Q: What does RPBE//rev-vdW-DF2 give for the surface reaction Ru(C2H5)Cl3(ads) + H(ads) → RuCl3(ads) + C2H6(ads) on Al/Ru-terminated RuAl(110) (remark: the saddle is only one stage's, and another may be higher; DFT didn't follow the whole path)?
A: The activation barrier from the separately adsorbed reactants is 0.74 eV.

Q: What does LAK on r²SCAN geometries give for an In atom (bonded to 5 O; 2.80 Å from the defect) at an O vacancy with one H 2.7 Å away (charge -1; as H on metal; the missing O was bonded to 1 In and 2 Zn; the metals nearest to the vacant site are Zn at 1.2 Å, Zn at 1.8 Å, In at 2.3 Å, Ga at 2.9 Å and Ga at 2.9 Å) in amorphous InGaZnO4 (remark: such values missed their lab check, which had only other elements; a learned potential made the glass; metals trap two of the electrons, and in HSE06 such forms are almost never as stable as charge +1)?
A: The quadrupole coupling C_Q of ¹¹⁵In is 236 MHz.

Q: What does r²SCAN on HSE06 geometries give for the (Ca_Ga + F_N) complex in α-gallium nitride (charge 0, spin 1/2, about C1 symmetry, nucleus: F with 2 Ga at 1.96 to 1.98 Å and 1 Ca at 2.18 Å, part of the defect, 2.65 Å from the atom with the most spin) (remark: this charge is never the stable one; in a test radical the isotropic part was over 25% off the all-electron value)?
A: The isotropic ¹⁹F hyperfine coupling a is 804 MHz and the axial ¹⁹F hyperfine coupling b (A∥ = a + 2b) is 82.5 MHz.

Task: estimate the binary-encounter-Bethe (BEB) theory on Hartree-Fock orbitals with an ωB97M-V threshold result for gaseous POF3 (name: phosphoryl fluoride) (remark: this method missed its lab check).
Answer: peak total electron-impact ionization cross section 6.12 Å²

Task: estimate the r²SCAN+rVV10 result for the band of the Si-O stretch of OH bonded to Si (the 3rd highest in wavenumber of 3 such; one mode per cell) at the reacting site before the step O-H* + O-SiMe2(NMe2)* → (O)2SiMe2* + HNMe2 (earlier: SiMe2(NMe2)2 binds at O-H and loses NMe2 as HNMe2) on OH-terminated amorphous SiO2 (4.1 OH nm⁻²) (in-plane cell area of 1.5 nm²) (remark: one small patch, and a learned potential made the glass).
Answer: mean length of the stretching bonds 1.630 Å and Cartesian force constant between the bond's two atoms (along the bond) 25.8 eV/Å²

Q: What does HISS give for C_O in monoclinic zirconia (P21/c, monoclinic) (4-fold Zr-coordinated O site, mean distance 2.21 Å, total magnetic moment 1 μB for q = +1 and 0 μB for q = 0, metastable configuration for q = +1) (remark: one charge is never the lowest (negative U); such values missed their lab check)?
A: The relaxation energy (charge +1, from the geometry of charge 0) is 1.26 eV, the Huang Rhys factor (charge +1, from the geometry of charge 0) is 31, the effective phonon energy (charge +1, along the +1/0 configuration coordinate) is 36 meV, the relaxation energy (charge 0, from the geometry of charge +1) is 1.21 eV, the Huang Rhys factor (charge 0, from the geometry of charge +1) is 29 and the effective phonon energy (charge 0, along the +1/0 configuration coordinate) is 36 meV.

Task: estimate the HSE06 ΔSCF on r²SCAN+rVV10 geometries result for a surface Hf atom (bonded to 6 O and H; 1.2 Å below the adsorbate-free surface's top heavy atom) beside intact adsorbed SiH4 on clean monoclinic HfO2(001) surface (areal coverage of 0.95 per square nanometer) (remark: its lab check passed, but had no case like this; the surface is metastable, as it has a lower form; at best metastable, as a reacted form is lower; a bond of the surface opens; less sure for a transition metal in a compound).
Answer: core-level Hf 4f7/2 binding-energy shift (relative to the substrate's own line) 0.07 eV

Q: What does optB88-vdW on rev-vdW-DF2 geometries give for an ordered monolayer of the phosphonic acid C18H39O3P (R-PO(OH)2 → RPO3* + H2, R = octadecyl) on clean Rh(111) single-crystal surface (coverage 4.6 molecules nm⁻², 2 per surface cell) (remark: not checked against measurements; noisy by about 0.05 eV)?
A: The work function of the uncoated surface is 5.46 eV.

Task: estimate the HSE06 on r²SCAN+rVV10 geometries result for a free-standing fluorite (Fm-3m) CeO2(100) slab with 6 cation layers (29 Å² surface cell, 1 O swapped for NH on each of the top and bottom faces) (remark: not checked against measurements).
Answer: surface energy (mean of both faces, relative to the crystal and free NH3 and H2O at 0 K) 2.20 J/m2, energy relative to the bulk cubic (fluorite, Fm-3m) phase and free NH3 and H2O at 0 K 672.7 meV per cation and energy change from the bare film (per O replaced by NH, taking up NH3 and giving off H2O, negative if favorable) 1.219 eV

Q: What does HSE06 give for Ni migration by the interstitial mechanism in bixbyite In2O3 (Ia-3) (path: the lowest for long-range travel, charge +2) (remark: the supercell may bias an open shell's anisotropy; a loosely converged saddle; not checked against measurements)?
A: The slope of the migration barrier with tensile biaxial strain in the (001) plane (minimum over orientations) is -125 meV/%, the slope of the migration barrier with tensile biaxial strain in the (001) plane (maximum over orientations) is -26 meV/%, the slope of the migration barrier with tensile strain under uniaxial stress along [110] (minimum over orientations) is -78 meV/% and the slope of the migration barrier with tensile strain under uniaxial stress along [110] (maximum over orientations) is 42 meV/%.

Task: estimate the HISS result for the (C_N + V_N) complex in beta-silicon nitride (at N sites with 3 Si neighbors (average 1.73 Å) and 3 Si neighbors (average 1.74 Å), spin moment 0 μB in the 0 charge state and 1 μB in the -1 charge state) (remark: this method missed its lab check).
Answer: transition level above valence band (0/-1) 4.12 eV and transition level below conduction band (0/-1) 2.51 eV

Q: What does r2SCAN give for a perfect crystal of fluorite CoSi2 (minimal cell that admits no slip, under tension along the (111) plane normal at 0 K, no transverse strain or shear, positive stress means tension)?
A: The normal stress (at 0% strain) is 0.3 GPa, the normal stress (at 3% strain) is 9.1 GPa, the normal stress (at 6% strain) is 15.9 GPa, the normal stress (at 9% strain) is 19.4 GPa, the normal stress (at 12% strain) is 21.1 GPa and the normal stress (at 15% strain) is 24.8 GPa.

Task: estimate the RPBE at r²SCAN's lattice result for Cl on Te's site next to interstitial H in ZnTe (F-43m) (charge 0, C2v symmetry, local vibrational mode: the 3rd highest of 4, a bend or wag of H across its bonds to Zn and Zn).
Answer: harmonic wavenumber (64-site cell, one k-point) 501 cm-1

Task: estimate the collision-limit rate theory on PBE0-D3(BJ)//ωB97X-D3(BJ) result for the gas-phase ligand exchange Ir(EtCp)(cod) + AlCl3 → Ir(cod)Cl + Al(EtCp)Cl2 (cod: 1,5-cyclooctadiene) (remark: not checked against measurements; no saddle was found, and the real rate may be far lower; one step's saddle wasn't found in DFT).
Answer: log10 of an upper bound on the rate constant in cm³ molecule⁻¹ s⁻¹ (100 °C, high-pressure limit) -28.3, log10 of an upper bound on the rate constant in cm³ molecule⁻¹ s⁻¹ (200 °C, high-pressure limit) -24.0, log10 of an upper bound on the rate constant in cm³ molecule⁻¹ s⁻¹ (300 °C, high-pressure limit) -21.1 and log10 of an upper bound on the rate constant in cm³ molecule⁻¹ s⁻¹ (400 °C, high-pressure limit) -19.1

Q: What does HSE06 give for the (Hf_Al + Hf_Al) complex in wurtzite aluminum nitride (charge +1, spin 1/2, about Cs symmetry, nucleus: Al with 4 N at 1.88 to 1.90 Å, 5.34 Å from the atom with the most spin) (remark: the isotropic part lacks core polarization)?
A: The isotropic ²⁷Al hyperfine coupling a is 12.0 MHz and the axial ²⁷Al hyperfine coupling b (A∥ = a + 2b) is 0.75 MHz.

Q: What does r²SCAN+rVV10 give for the band of the Si-Cl stretch of Cl bonded to Si (mixed with the motion of the slab's own bonds; 3 modes per cell) at the reacting site after the step SiH2Cl2(g) → SiH2Cl* + Cl* (at two bonded surface atoms (bare Si and bare Si)) on Si(110) with adsorbed H covering the rest of the surface (in-plane cell area of 1.3 nm²) (remark: not checked against measurements; the product may have lower forms)?
A: The infrared intensity (per cell, field normal to the surface) is 39 km/mol.